Simulation summary

Hf2N2S (space group P63/mmc), -3% biaxial strain in the (0001) plane by RPBE => electron effective mass 0.40 m_e